r²SCAN+rVV10 predicts that the etch step (*O)3SiH + HF(g) + H2O(g) → (*O)2SiHF + *OH + H2O(g) (HF breaking the Si-O back bond, with H2O as the proton's relay) on low-cristobalite SiO$_{2}$(101) with 4.9 Si-H per square nanometre (1.63 nm² slab model) has a Si-F distance at the transition state (a bond that the reaction forms) of 1.75 Å, a O-H distance at the transition state (a bond that the reaction forms, shorter of two) of 1.01 Å, a O-H distance at the transition state (a bond that the reaction forms, longer of two) of 1.27 Å, a F-H distance at the transition state (a bond that the reaction breaks) of 1.54 Å, a O-H distance at the transition state (a bond that the reaction breaks) of 1.17 Å and a Si-O distance at the transition state (a bond that the reaction breaks) of 1.79 Å.